Calculated properties

1. cubic Hf3N4 (space group I-43d), Pt substituting for Hf, 1 in 12: mBEEF (remark: doubtful: it includes the strain energy of another functional's geometry) substitution energy 7.22 eV